{"formula": "Al0.6Nb0.4O1.9/GaAs", "xc": "r2SCAN with hybrid band edges", "remark": "a learned potential made the glass; this method failed its lab check", "conduction band offset (CBO, the insulator relative to the semiconductor) [eV]": 1.296, "valence band offset (VBO, hole barrier) [eV]": 3.758}
{"formula": "P42/nmc ZrO2(100) on R-3c AlF3(01-12)", "xc": "r2SCAN+rVV10 with HSE06 band edges", "valence band step from the substrate to the film [eV]": 7.24, "conduction band step from the substrate to the film [eV]": 2.18}